first intermediate in the aqueous cleavage of the Sb-O bond of Sb(OH)2-OSb(OH)2 (a cluster model of the native oxide of a III-V compound of Sb) by water, 3 further explicit waters, in pure water, associative path; at this point: adduct by ωB97M-V/SMD//B3LYP-D4 -> WBI of the Sb–O bond to the leaving group 0.69, net atomic charge of the antimony centre from intrinsic atomic orbitals 1.60 e, leaving-oxygen IAO charge -0.98 e